Simulation summary

## TiO<sub>2</sub> (#12)
Slack's formula on r2SCAN's elastic constants results
lattice thermal conductivity estimated with the Slack equation at 300 K: 1.9 W/m-K
observed: TiO2 (phase not stated): thermal conductivity 8.4 W/(m K) (298 K)

## Zn<sub>2</sub>InPS<sub>2</sub> (#36)
Slack's formula on r2SCAN+rVV10's elastic constants results
lattice thermal conductivity estimated with the Slack equation at 300 K: 3.3 W/m-K